{"formula": "amorphous InGaZnO4 cooled from the melt at 270 K/ps", "case": "In atom (neighbours O at 2.04, 2.06, 2.10, 2.11 and 2.31 Å; nearest metal Zn at 2.94 Å; 7.41 Å from the defect) at an O vacancy holding one H (charge 0; as H on metal; the missing O was bonded to 2 In and 2 Zn; nearest metals Zn at 1.7 Å, Zn at 1.8 Å, Ga at 2.7 Å, In at 2.7 Å and Ga at 3.3 Å)", "xc": "HSE06 on r2SCAN geometries", "remark": "not checked against measurements; a learned potential made the glass; it may ionize in a larger cell; this method's Ga and In couplings were 30 to 70% too small in two measured radicals; the isotropic part lacks core polarization; this form is never the stable one in HSE06", "a_iso(¹¹⁵In) [MHz]": 53.0, "principal ¹¹⁵In hyperfine coupling constant of least magnitude [MHz]": 51.9, "¹¹⁵In hyperfine coupling tensor principal component (intermediate in magnitude) [MHz]": 52.0, "principal value of A(¹¹⁵In) with the largest magnitude [MHz]": 55.1}